First-principles data

compound & system & functional & remark & result \\
\hline
amorphous Ga-Zn oxide (Ga:Zn = 5:1) & Ga atom (bonded to 4 O; 3.94 Å from the defect) at an O vacancy holding one H (charge -1; as H on metal; the missing O was bonded to 3 Ga; nearest metals Ga at 1.5 Å, Ga at 1.7 Å, Ga at 1.9 Å, Ga at 3.3 Å and Ga at 3.5 Å) & r2SCAN & not checked against measurements; a learned potential made the glass; metals trap two of the electrons, and in HSE06 such forms are almost never as stable as charge +1; without the cell's charged background, about 0.2 eV higher per unit of positive charge; with the core hole its sign may differ & initial-state Ga 1s core-level binding energy shift relative to the Ga average in the defect-free film -0.53 eV; initial-state Ga 1s core-level binding energy shift relative to the same atom in the defect-free structure 0.08 eV \\
cleavage of free RuBr2(CO)⁺ into RuBr2 and CO with the charge remaining on RuBr2 & - & ωB97M-V//ωB97X-D3(BJ) & not checked against measurements; a ground state's spin is unsure & dissociation energy at 0 K 1.56 eV \\
gas-phase dissociation AlH3(thf) → AlH2(thf) + H & thf: tetrahydrofuran & r2SCAN-D4//ωB97X-D3(BJ) & not checked against measurements & bond dissociation energy (BDE) at 0 K 3.52 eV \\
Mo_4 on β-Si3N4(10-10) (4.5 NH2 nm⁻² and 4.5 NH nm⁻²) & lowest form found, unreacted with the surface & rev-vdW-DF2 & the same calculation in r2SCAN+rVV10 missed its lab check; may include a change of the surface itself; rests on an intact structure that is metastable against reacting with the surface & energy gain per atom on clustering of isolated adatoms (positive if clustering is favorable) 3.06 eV; formation energy per atom relative to the bulk metal 2.96 eV; E_b/n relative to isolated gas-phase atoms (positive = bound) 3.80 eV; binding energy relative to separate adsorbed clusters of 2 and 2 atoms (positive if bound) 2.85 eV \\